Simulation summary

We ran r2SCAN+rVV10 on AsSbSn3 in P-3m1, trigonal and found that its density is 5.75 g/cm³, its cohesive energy is 3.21 eV/atom and its states at Fermi level is 0.099 per eV per atom.

When Bi2Ga4O10 in P21212, orthorhombic is calculated with r2SCAN+rVV10, the density is 7.08 g/cm³, the energy above competing phases is 46 meV/atom and the cohesive energy is 4.59 eV/atom.

When MgNaO6ScW in R3, rhombohedral is calculated with DFT-r2SCAN, the density is 5.46 g/cm³, the energy above competing phases is 62 meV/atom and the cohesive energy is 6.00 eV/atom.

When NSr in C2/m, monoclinic is calculated with DFT-r2SCAN, the density is 3.98 g/cm³ and the energy above competing phases is -16 meV/atom.

We ran r2SCAN+rVV10 on NiSn2Te3 in P-3m1, trigonal and found that its density is 7.01 g/cm³, its energy above competing phases is 128 meV/atom, its cohesive energy is 3.37 eV/atom and its states at Fermi level is 0.36 per eV per atom.

We ran r2SCAN+rVV10 on Sn2SiTe6 in P21/c and found that its density is 5.65 g/cm³, its energy above competing phases is 40 meV/atom, its cohesive energy is 3.11 eV/atom and its states at Fermi level is 0.26 per eV per atom.

We ran r2SCAN+rVV10 on Bi2NiS5 in R-3m and found that its density is 5.48 g/cm³, its energy above competing phases is 264 meV/atom, its cohesive energy is 3.37 eV/atom and its states at Fermi level is 0.06 per eV per atom.

We ran DFT-r2SCAN on As2BaCaPt in C2/m, monoclinic (no spin) and found that its density is 6.71 g/cm³, its cohesive energy is 4.24 eV/atom and its states at Fermi level is 0.202 per eV per atom.

When BiMoO5Sm in P4/mmm, tetragonal is calculated with r2SCAN+rVV10, the density is 6.79 g/cm³ and the energy above competing phases is 251 meV/atom.

When Li6O4 in P2/m, monoclinic is calculated with DFT-r2SCAN, the density is 2.15 g/cm³, the energy above competing phases is 19 meV/atom and the cohesive energy is 3.86 eV/atom.

We ran DFT-r2SCAN on Ge2N4Ti in R-3m, rhombohedral and found that its density is 4.99 g/cm³, its energy above competing phases is 58 meV/atom and its cohesive energy is 5.13 eV/atom.

We ran DFT-r2SCAN on Au2CaMo4 in Imma, orthorhombic and found that its density is 10.72 g/cm³, its energy above competing phases is 92 meV/atom, its cohesive energy is 4.73 eV/atom and its states at Fermi level is 0.50 per eV per atom.